Simulation summary

## AsIn<sub>5</sub>NP<sub>3</sub> (11-20) [R3m], 8.1 Å film
TM results
calculated band gap: 0.9 eV

## Al<sub>3</sub>PtRu<sub>2</sub>, slab cut parallel to the (101) plane, about 11 Å thick ({310} on the underlying cubic axes)
HSE06 hybrid DFT results
calculated band gap: 0.0 eV

## beta-cristobalite-type GeO<sub>2</sub> [I-42d]
RS-DDH results
calculated band gap: 7.7 eV
observed: GeO2 (rutile, P42/mnm): band gap = 4.68 eV

## HfCoSi [Pnma], (001) surface, 3.5 Å film
HSE06 hybrid DFT results
calculated band gap: 0.0 eV